When the (F_C–V_Si) defect complex in 4H-SiC (4H polytype, charge 0, spin 1/2, on the hexagonal site of C and the quasi-cubic site of Si, about C1 symmetry, nucleus: C with 4 Si at 1.87 to 1.90 Å, 2.93 Å from the atom with the most spin) is calculated with DD-PBE0 on HSE06 geometries, the ¹³C isotropic hyperfine parameter a_iso is 14.0 MHz, the ¹³C anisotropic hyperfine parameter b (A∥ = a + 2b) is 3.01 MHz and the Voronoi spin population of the atom is 0.028 electrons. We ran PBEsol on HSE06 geometries on the point defect F_C in diamond (C) (charge 0, spin 3/2, about C3v symmetry, nucleus: C with 4 C at 1.53 to 1.55 Å, 2.32 Å from the atom with the most spin, mean of 6 alike) (remark: a state with opposed spins is lower; not HSE06's ground state) and found that its ¹³C isotropic hyperfine parameter a_iso is 12.2 MHz, its ¹³C anisotropic hyperfine parameter b (A∥ = a + 2b) is 1.46 MHz and its Voronoi spin population of the atom is 0.037 electrons.